Simulation summary

Task: estimate the r2SCAN on HSE06 geometries result for a vacancy of O next to a vacancy of Zr in monoclinic ZrO2 (P21/c) (charge -3, spin 1/2, on the O site with 3 Zr at a mean 2.09 Å, about C1 symmetry, nucleus: Zr with 7 O at 2.06 to 2.28 Å, 3.39 Å from the atom with the most spin) (remark: hardly checked against measurements for such a metal; much of the isotropic part may be the PAW potential's error; the isotropic part is numerically unsure by about 3 MHz; the orbital term is left out, and may be large; the isotropic part lacks core polarization; in a test radical the isotropic part was over 25% off the all-electron value).
Answer: isotropic ⁹¹Zr hyperfine coupling a -8.32 MHz